First-principles data

[r2SCAN] PrMoO4Br [P-1], (010) surface, ending in O over Br: outward displacement of the outermost O atoms relative to the slab centre = -0.06 angstrom
[r2SCAN] Ca2Ir3O8 [R-3m], (01-12) surface, ending in half a plane of Ir over O: outward displacement of the outermost Ir atoms relative to the slab centre = -0.29 angstrom
[r2SCAN] intermetallic FePd3 [#139], (101) surface, half a plane of Fe termination above Pd: outward displacement of the outermost Fe atoms relative to the slab centre = -0.35 angstrom
[r2SCAN] intermetallic Fe3Co [#63], (110) surface, 2 Fe termination above FeCo: outward displacement of the outermost Fe atoms relative to the slab centre = -0.07 angstrom
[r2SCAN] chromium rhodium selenide (CrRh2Se4) [#12], (001) surface, half a plane of Se termination above half a plane of Cr, half a plane of Se and Rh: outward displacement of the outermost Se atoms relative to the slab centre = -0.05 angstrom
[r2SCAN] Yb2(C2O4)(HPO3)2·4H2O [#2], (010) surface, H termination above O, O, H, H and P: outward displacement of the outermost H atoms relative to the slab centre = -0.24 angstrom
[r2SCAN] bismuth scandium molybdenum oxide (BiScMoO6) [#163], (0001) surface, half a plane of Bi termination above 3 O: outward displacement of the outermost Bi atoms relative to the slab centre = -0.33 angstrom
[r2SCAN] hexagonal BTO [#194], (10-10) surface, half a plane of Ba2Ti2 termination above O: outward displacement of the outermost Ba atoms relative to the slab centre = -0.08 angstrom, outward displacement of the outermost Ti atoms relative to the slab centre = -0.28 angstrom
[r2SCAN] ordered MgSe0.5S0.5 [#166], (10-14) surface, Mg2SeS termination above Mg2SeS: outward displacement of the outermost Mg atoms relative to the slab centre = -0.14 angstrom, outward displacement of the outermost S atoms relative to the slab centre = -0.01 angstrom, outward displacement of the outermost Se atoms relative to the slab centre = 0.17 angstrom
[r2SCAN+rVV10] Ag2Te2S [#12], (001) surface, S termination above Ag: outward displacement of the outermost S atoms relative to the slab centre = -0.10 angstrom
[r2SCAN] La2Si2O7 (lanthanum disilicate) [#12], (010) surface, La termination above 2 O: outward displacement of the outermost La atoms relative to the slab centre = -0.26 angstrom
[r2SCAN] titanium gallium nitride (Ti3GaN) [#63], (010) surface, half a plane of Ga termination above 2 Ti: outward displacement of the outermost Ga atoms relative to the slab centre = 0.01 angstrom
[r2SCAN+rVV10] Ba3Al2P4 [Pnma], (101) surface, ending in 2 Ba over Ba: outward displacement of the outermost Ba atoms relative to the slab centre = -0.37 angstrom
[r2SCAN] ordered CaSe0.5S0.5 [#166], (10-14) surface, Ca2SeS termination above Ca2SeS: outward displacement of the outermost Ca atoms relative to the slab centre = -0.08 angstrom, outward displacement of the outermost Se atoms relative to the slab centre = 0.10 angstrom, outward displacement of the outermost S atoms relative to the slab centre = -0.03 angstrom
[r2SCAN+rVV10] Ba4WN4Cl2 [#11], (100) surface, Ba termination above N: outward displacement of the outermost Ba atoms relative to the slab centre = -0.17 angstrom
[r2SCAN] YPd2Al [P63/mmc], (10-11) surface, ending in half a plane of Al over Y: outward displacement of the outermost Al atoms relative to the slab centre = -0.28 angstrom
[r2SCAN+rVV10] InSiTe3 [#162], (0001) surface, 3 Te termination above Si: outward displacement of the outermost Te atoms relative to the slab centre = 0.00 angstrom
[r2SCAN] intermetallic BaAuGa [#198], (110) surface, Ba termination above BaAuGa: outward displacement of the outermost Ba atoms relative to the slab centre = -0.25 angstrom
[r2SCAN] intermetallic TiNbSn [#63], (001) surface, TiNbSn termination above TiNbSn: outward displacement of the outermost Ti atoms relative to the slab centre = -0.10 angstrom, outward displacement of the outermost Nb atoms relative to the slab centre = -0.14 angstrom, outward displacement of the outermost Sn atoms relative to the slab centre = 0.17 angstrom
[r2SCAN+rVV10] MnSn4Te5 [I4], (100) surface, ending in Te over Sn: outward displacement of the outermost Te atoms relative to the slab centre = -0.17 angstrom
[r2SCAN] calcium platinum germanide (CaPt2Ge2) [#129], (101) surface, half a plane of Ca termination above PtGe: outward displacement of the outermost Ca atoms relative to the slab centre = -0.32 angstrom
[r2SCAN] sodium calcium iridium hydride (NaCaIrH6) [#216], (110) surface, 2 H termination above NaCaIrH2: outward displacement of the outermost H atoms relative to the slab centre = -0.05 angstrom
[r2SCAN] Y2Sc4Ge3O2 [#139], (103) surface, Ge termination above Sc: outward displacement of the outermost Ge atoms relative to the slab centre = -0.22 angstrom
[r2SCAN] changchengite (BiIrS), (110) surface, S termination above Ir: outward displacement of the outermost S atoms relative to the slab centre = -0.25 angstrom